| Crystal | Theory | Remark | Result |
|---|---|---|---|
| a-Al0.71Na0.29O1.21 | r2SCAN+rVV10 | a learned potential made the glass | harmonic vibrational heat capacity per unit mass at 100 K 0.305 J g⁻¹ K⁻¹; harmonic vibrational heat capacity per unit mass at 150 K 0.482 J g⁻¹ K⁻¹; harmonic vibrational heat capacity per unit mass at 200 K 0.628 J g⁻¹ K⁻¹; harmonic vibrational heat capacity per unit mass at 250 K 0.744 J g⁻¹ K⁻¹; harmonic vibrational heat capacity per unit mass at room temperature 0.835 J g⁻¹ K⁻¹; harmonic vibrational heat capacity per unit mass at 400 K 0.961 J g⁻¹ K⁻¹ |
| a-Si0.56Y0.31B0.13O1.78 | r2SCAN+rVV10 | a learned potential made the glass | harmonic vibrational heat capacity per unit mass at 500 K 0.767 J g⁻¹ K⁻¹; harmonic vibrational heat capacity per unit mass at 600 K 0.811 J g⁻¹ K⁻¹ |
| amorphous hafnium scandium oxynitride (Hf0.91Sc0.09O1.757N0.132) | r2SCAN+rVV10 | a learned potential made the glass | harmonic vibrational heat capacity per unit mass at 500 K 0.327 J g⁻¹ K⁻¹; harmonic vibrational heat capacity per unit mass at 600 K 0.338 J g⁻¹ K⁻¹ |
| a-Hf0.59Zr0.35Ba0.06O1.94 | r2SCAN+rVV10 | a learned potential made the glass | harmonic vibrational heat capacity per unit mass at 500 K 0.373 J g⁻¹ K⁻¹; harmonic vibrational heat capacity per unit mass at 600 K 0.385 J g⁻¹ K⁻¹ |
| a-Te0.61Ge0.39 | r2SCAN+rVV10 | a learned potential made the glass | harmonic vibrational heat capacity per unit mass at 500 K 0.232 J g⁻¹ K⁻¹; harmonic vibrational heat capacity per unit mass at 600 K 0.233 J g⁻¹ K⁻¹ |
| Mg0.7Cu0.24Ag0.06 metallic glass | r2SCAN | a learned potential made the glass | harmonic vibrational heat capacity per unit mass at 500 K 0.628 J g⁻¹ K⁻¹; harmonic vibrational heat capacity per unit mass at 600 K 0.633 J g⁻¹ K⁻¹ |
| a-Zr0.46Hf0.31Ta0.23O2.12 | r2SCAN+rVV10 | a learned potential made the glass | harmonic vibrational heat capacity per unit mass at 100 K 0.137 J g⁻¹ K⁻¹; harmonic vibrational heat capacity per unit mass at 150 K 0.209 J g⁻¹ K⁻¹; harmonic vibrational heat capacity per unit mass at 200 K 0.265 J g⁻¹ K⁻¹; harmonic vibrational heat capacity per unit mass at 250 K 0.307 J g⁻¹ K⁻¹; harmonic vibrational heat capacity per unit mass at room temperature 0.338 J g⁻¹ K⁻¹; harmonic vibrational heat capacity per unit mass at 400 K 0.377 J g⁻¹ K⁻¹ |
| amorphous germanium-antimony-selenium (22.2 at.% Ge, 22.2 at.% Sb and 55.6 at.% Se) | r2SCAN+rVV10 | a learned potential made the glass | harmonic vibrational heat capacity per unit mass at 500 K 0.282 J g⁻¹ K⁻¹; harmonic vibrational heat capacity per unit mass at 600 K 0.283 J g⁻¹ K⁻¹ |
| amorphous hafnium aluminum strontium oxynitride (Hf0.53Al0.34Sr0.13O0.746N0.636) | r2SCAN+rVV10 | a learned potential made the glass | harmonic vibrational heat capacity per unit mass at 100 K 0.132 J g⁻¹ K⁻¹; harmonic vibrational heat capacity per unit mass at 150 K 0.195 J g⁻¹ K⁻¹; harmonic vibrational heat capacity per unit mass at 200 K 0.247 J g⁻¹ K⁻¹; harmonic vibrational heat capacity per unit mass at 250 K 0.288 J g⁻¹ K⁻¹; harmonic vibrational heat capacity per unit mass at room temperature 0.319 J g⁻¹ K⁻¹; harmonic vibrational heat capacity per unit mass at 400 K 0.360 J g⁻¹ K⁻¹ |
| amorphous lanthanum hafnium oxynitride (La0.62Hf0.38O0.935N0.503) | r2SCAN+rVV10 | a learned potential made the glass | harmonic vibrational heat capacity per unit mass at 100 K 0.142 J g⁻¹ K⁻¹; harmonic vibrational heat capacity per unit mass at 150 K 0.198 J g⁻¹ K⁻¹; harmonic vibrational heat capacity per unit mass at 200 K 0.237 J g⁻¹ K⁻¹; harmonic vibrational heat capacity per unit mass at 250 K 0.264 J g⁻¹ K⁻¹; harmonic vibrational heat capacity per unit mass at room temperature 0.283 J g⁻¹ K⁻¹; harmonic vibrational heat capacity per unit mass at 400 K 0.306 J g⁻¹ K⁻¹ |
| a-Al0.45Si0.35Ti0.13Ba0.07O1.7 | r2SCAN+rVV10 | a learned potential made the glass | harmonic vibrational heat capacity per unit mass at 500 K 0.849 J g⁻¹ K⁻¹; harmonic vibrational heat capacity per unit mass at 600 K 0.896 J g⁻¹ K⁻¹ |
| a-Si0.9Al0.1Ox | r2SCAN+rVV10 | a learned potential made the glass | harmonic vibrational heat capacity per unit mass at 100 K 0.258 J g⁻¹ K⁻¹; harmonic vibrational heat capacity per unit mass at 150 K 0.409 J g⁻¹ K⁻¹; harmonic vibrational heat capacity per unit mass at 200 K 0.537 J g⁻¹ K⁻¹; harmonic vibrational heat capacity per unit mass at 250 K 0.646 J g⁻¹ K⁻¹; harmonic vibrational heat capacity per unit mass at room temperature 0.737 J g⁻¹ K⁻¹; harmonic vibrational heat capacity per unit mass at 400 K 0.877 J g⁻¹ K⁻¹ |
| non-crystalline B–Si–O–N (18.5 at.% B, 18.5 at.% Si, 59.9 at.% O and 3.2 at.% N) | r2SCAN+rVV10 | a learned potential made the glass | harmonic vibrational heat capacity per unit mass at 100 K 0.296 J g⁻¹ K⁻¹; harmonic vibrational heat capacity per unit mass at 150 K 0.446 J g⁻¹ K⁻¹; harmonic vibrational heat capacity per unit mass at 200 K 0.578 J g⁻¹ K⁻¹; harmonic vibrational heat capacity per unit mass at 250 K 0.694 J g⁻¹ K⁻¹; harmonic vibrational heat capacity per unit mass at room temperature 0.794 J g⁻¹ K⁻¹; harmonic vibrational heat capacity per unit mass at 400 K 0.956 J g⁻¹ K⁻¹ |
| a-SiO2-Na2O (molar ratio 72.2:27.8) | r2SCAN+rVV10 | a learned potential made the glass | harmonic vibrational heat capacity per unit mass at 500 K 1.02 J g⁻¹ K⁻¹; harmonic vibrational heat capacity per unit mass at 600 K 1.07 J g⁻¹ K⁻¹ |
| a-Al0.47Si0.29P0.15Li0.09O1.7 | r2SCAN+rVV10 | a learned potential made the glass | harmonic vibrational heat capacity per unit mass at 500 K 1.02 J g⁻¹ K⁻¹; harmonic vibrational heat capacity per unit mass at 600 K 1.08 J g⁻¹ K⁻¹ |
| amorphous silicon-nitrogen (82 at.% Si and 18 at.% N, 2.577 g/cm3) | r2SCAN+rVV10 | a learned potential made the glass | harmonic vibrational heat capacity per unit mass at 500 K 0.858 J g⁻¹ K⁻¹; harmonic vibrational heat capacity per unit mass at 600 K 0.890 J g⁻¹ K⁻¹ |